Computed values

At the BEEF-vdW level, NbNS (Immm) shows an average DOS within approximately ±0.2 eV of the Fermi level of 0.277 states/eV per atom.
At the v2-sregTM level, AgF (I4/mmm) shows an average DOS within approximately ±0.2 eV of the Fermi level of 0.292 states/eV per atom and an average v_F of 2.259 10⁵ m/s.
At the PBEsol level, FeVF6 (R-3) ((0001) biaxial strain, ε = -2%) shows an average DOS within approximately ±0.2 eV of the Fermi level of 0.651 states/eV per atom, a spin polarization ratio near the Fermi energy of -100 %, a largest atomic spin magnetic moment of 3.764 μ_B, a strain energy E_s of 0.838 meV/atom and an average in-plane stress (tensile positive) of -0.359 GPa.
At the LDA level, Ga2CuRu (P4/mmm) (lattice parameters set to RuIrGa2 values) shows an average DOS within approximately ±0.2 eV of the Fermi level of 0.494 states/eV per atom and an average v_F of 5.349 10⁵ m/s.
At the PBEsol level, orthorhombic RuB2 (ε_biax = +1% in the (010) plane, all other strains zero) shows an average DOS within approximately ±0.2 eV of the Fermi level of 0.224 states/eV per atom, an orientationally averaged unscreened plasma frequency of 3.550 eV, a direction-averaged resistivity scaling figure of merit (ρ_0λ) of 18.98 10⁻¹⁶ Ω m², a strain energy E_s of 4.031 meV/atom and an average in-plane stress (tensile positive) of 7.108 GPa.
At the HSE06 level, half-Heusler PtMgSb (F-43m) ((110) biaxial strain, ε = +0.5%) shows an average DOS within approximately ±0.2 eV of the Fermi level of 0.350 states/eV per atom, an average v_F of 9.482 10⁵ m/s, a strain energy E_s of 0.446 meV/atom and an average in-plane stress (tensile positive) of 0.773 GPa.
According to PBEsol, GaPd2Pt (P4/mmm) has an average DOS within approximately ±0.2 eV of the Fermi level of 0.863 states/eV per atom, an average v_F of 3.349 10⁵ m/s, an isotropic shear modulus μ (Hill approximation) of 64.47 GPa, a polycrystalline Young's modulus (Hill) of 175.4 GPa, an elastic stiffness constant C11 of 259.8 GPa and an elastic stiffness constant C12 of 180.7 GPa.
According to HSE06, VZrC (C2/m) (lattice parameters set to ZrTiC values) has an average DOS within approximately ±0.2 eV of the Fermi level of 0.473 states/eV per atom.
At the r2SCAN level, A15 V3Au (Pm-3n) (+2.4% biaxial strain in the (001) plane) (remark: doubtful: the average over energy may be far from the value at the Fermi level itself, and can even change the other way) shows an average DOS within approximately ±0.2 eV of the Fermi level of 1.658 states/eV per atom.
According to rSCAN, ordered Sr0.5Ca0.5F (R-3m) has an average DOS within approximately ±0.2 eV of the Fermi level of 0.212 states/eV per atom.
At the r2SCAN level, Zn6TiSc2 (P6/mmm) shows an average DOS within approximately ±0.2 eV of the Fermi level of 0.517 states/eV per atom, a spin polarization ratio near the Fermi energy of 8.18 % and a largest atomic spin magnetic moment of 0.927 μ_B.
At the LDA level, Al4CuAg3 (P4/mmm) shows an average DOS within approximately ±0.2 eV of the Fermi level of 0.365 states/eV per atom.
At the r2SCAN level, Hf4IrAu (P4/mmm) (+3% uniaxial strain along [001]) shows an average DOS within approximately ±0.2 eV of the Fermi level of 0.472 states/eV per atom and a tension-positive uniaxial stress of 2.925 GPa.
According to vdW-DF2, SrGe2 (I41/amd) has an average DOS within approximately ±0.2 eV of the Fermi level of 0.473 states/eV per atom.
At the HSE06 level, PtDySi3 (I4mm) shows an average DOS within approximately ±0.2 eV of the Fermi level of 0.244 states/eV per atom, a spin polarization ratio near the Fermi energy of 2.86 % and a largest atomic spin magnetic moment of 5.028 μ_B.
At the LDA level, VNi (P21/m) (+1.6% uniaxial strain along [010], other dimensions held) shows an average DOS within approximately ±0.2 eV of the Fermi level of 1.264 states/eV per atom, an average v_F of 2.458 10⁵ m/s, a strain energy E_s of 3.783 meV/atom and a tension-positive uniaxial stress of 6.411 GPa.
According to PBEsol, ZnAuZrMg (F-43m) has an average DOS within approximately ±0.2 eV of the Fermi level of 0.414 states/eV per atom and an average v_F of 5.624 10⁵ m/s.
At the HSE03 level, TiMo3 (Immm) shows an average DOS within approximately ±0.2 eV of the Fermi level of 0.495 states/eV per atom and an average v_F of 5.746 10⁵ m/s.
At the v2-sregTM level, Ga2InBAs4 (R3m) shows an average DOS within approximately ±0.2 eV of the Fermi level of 0.033 states/eV per atom.
At the rVV10 level, NiYNS (R-3m) shows an average DOS within approximately ±0.2 eV of the Fermi level of 0.603 states/eV per atom.
According to mBEEF, Ga3PSb2 (P3m1) (remark: doubtful: the cell may not be fully relaxed) has an average DOS within approximately ±0.2 eV of the Fermi level of 0.027 states/eV per atom.
At the HSE06 level, Cu2MgCa3 (P4/mmm) ((100) biaxial strain, ε = -1%) shows an average DOS within approximately ±0.2 eV of the Fermi level of 0.690 states/eV per atom.
At the HSE06 level, NbTi3CN3 (Pmm2) shows an average DOS within approximately ±0.2 eV of the Fermi level of 0.307 states/eV per atom.
At the optB88-vdW level, NbW4Ta2 (R-3m) (remark: doubtful: the average over energy may be far from the value at the Fermi level itself, and can even change the other way) shows an average DOS within approximately ±0.2 eV of the Fermi level of 0.549 states/eV per atom.